Simulation summary

Task: estimate the hybrid DFT (HSE06) result for a pair made of an Al substitutional on Hf and an Al substitutional on Hf in baddeleyite-type hafnium oxide (net magnetization 2 μB (q = +2), 1 μB (q = +1)) (remark: the same atoms are lower as another defect).
Answer: generalized coordinate change ΔQ, charge states +2/+1 3.40 amu^½ Å and maximum atomic displacement between charge states +2 and +1 0.30 Å

Q: What does transition-state theory on RPBE//r²SCAN+rVV10 give for the reaction O-H* + (O)2AlMe* → (O)3Al* + CH4 (later ligand exchange; following O-H* + AlMe3 → O-AlMe2* + CH4 and then O-H* + O-AlMe2* → (O)2AlMe* + CH4; the grafted Al is bonded to two O and one OH of the surface) on hydroxyl-terminated α-Al₂O₃(0001), 15.3 bridging OH per nm² (periodic surface cell, 1.37 nm²) (remark: r2SCAN+rVV10 missed its lab check on barriers)?
A: The log10 of the rate constant in s⁻¹ at 100 °C is -0.9, the log10 of the rate constant in s⁻¹ at 200 °C is 2.0, the log10 of the rate constant in s⁻¹ at 300 °C is 4.0 and the log10 of the rate constant in s⁻¹ at 400 °C is 5.3.